Task: estimate the GAM result for tetragonal Be₂GePbP₄ [I4̄].
Answer: formation energy 0.2 eV/atom

Task: estimate the PBEsol result for Sr2Mn2OSe2F2 [I4/mmm].
Answer: formation energy -2.2 eV/atom

Q: What does LDA give for rhombohedral KAl₂NbO₆ [R3] (remark: doubtful: it includes the strain energy of another functional's geometry)?
A: The formation energy is -2.9 eV/atom.

Q: What does r2SCAN give for rhombohedral BeZn₃Se₃Te [R3m]?
A: The formation energy is -0.7 eV/atom.

Task: estimate the PET-OMAD-S+D3(BJ) (machine-learned potential) result for ZnCd3Se4 [P-43m].
Answer: formation energy -0.5 eV/atom

Q: What does LDA give for monoclinic TeSe [C2]?
A: The formation energy is 0.0 eV/atom.

Q: What does N12 give for orthorhombic ordered In₀.₅Ga₀.₅Se [Pmn2₁] (remark: doubtful: it relaxed to a cell whose proportions differ from the given one's by over 8%)?
A: The formation energy is -0.4 eV/atom.

Task: estimate the MACE-MPA-0 (machine-learned potential) result for tetragonal Ag₂HgGeTe₄ [I4̄].
Answer: formation energy -0.1 eV/atom

Task: estimate the PET-MAD-S 1.6 (machine-learned potential) result for monoclinic In₂AsAlSb₄ [Pm].
Answer: formation energy -0.1 eV/atom

Q: What does r2SCAN give for orthorhombic YCo₂B₂ [Fddd]?
A: The formation energy is -0.5 eV/atom.

Q: What does AM05 give for Ti2NbPt [Fm-3m]?
A: The formation energy is -0.6 eV/atom.

Task: estimate the RPA@r²SCAN result for Mg3V2O8 [R-3m].
Answer: formation energy -2.7 eV/atom

Task: estimate the AM05 result for orthorhombic Y₂PdAuAl₄ [Amm2] (remark: doubtful: it includes the strain energy of another functional's geometry).
Answer: formation energy -0.8 eV/atom

Task: estimate the PBEsol result for tetragonal HgP₂ [I4₁22].
Answer: formation energy 0.0 eV/atom

Q: What does AM05 give for tetragonal Y₆Hg₂AlIn₃ [I4mm] (remark: doubtful: it includes the strain energy of another functional's geometry)?
A: The formation energy is -0.5 eV/atom.

Q: What does BLYP+D3(BJ) give for tetragonal Cs₂MgI₂Cl₂ [I4/mmm]?
A: The formation energy is -2.1 eV/atom.

Task: estimate the PBEsol result for cubic Sc₄Ni₃PtSb₄ [P4̄3m].
Answer: formation energy -1.0 eV/atom

Q: What does PBEsol give for Li2PtS2 [Cmc21]?
A: The formation energy is -0.9 eV/atom.

Q: What does MACE-MPA-0 (machine-learned potential) give for tetragonal ZrTiMo [I4mm]?
A: The formation energy is 0.0 eV/atom.

Task: estimate the LDA result for CSi11 [P3m1] (remark: doubtful: it includes the strain energy of another functional's geometry).
Answer: formation energy 0.2 eV/atom

Task: estimate the optB88-vdW result for Ba2ZnCd3Al2Si2 [C2] (remark: doubtful: it includes the strain energy of another functional's geometry).
Answer: formation energy -0.3 eV/atom

Task: estimate the HSE06 result for tetragonal Zr₃V₂Zn [P4/mmm] (remark: not the ground state; doubtful: it relaxed to a cell whose proportions differ from the given one's by over 8%).
Answer: formation energy 0.1 eV/atom

Q: What does BEEF-vdW give for monoclinic ordered VI₁.₂₅Br₀.₇₅ [Cm] (remark: not the ground state)?
A: The formation energy is -0.8 eV/atom.

Task: estimate the LDA result for Ti2MoAl5 [Pmmm].
Answer: formation energy -0.4 eV/atom